LiAgH2 (space group Pmn21) | PET-MAD-S 1.6+D3(BJ) (machine-learned potential) | bulk modulus: 43 GPa